Calculated properties

With DFT (r2SCAN), we obtain for HfTiSn2S8 [C2/m] (remark: doubtful: it includes the strain energy of another functional's geometry) an energy of mixing from TiSnS4 and HfSnS4 in the Imma structure of 2.410 meV/atom.